DFT results

Calculations on neutral antisite indium on the titanium sublattice (In_Ti) in InTi2N3 (P-3m1, trigonal) (24 atoms/cell) with GGA-PBEsol yield an avg. 1NN radial relaxation around the defect (+ outward, − inward) of 0.077 Å and a largest atomic shift in the host crystal of 0.099 Å.
With DFT-LDA, we obtain for the (001) surface of ZrOS (P213) (11.5 Å film) a theoretical E_g (direct) of 1.906 eV.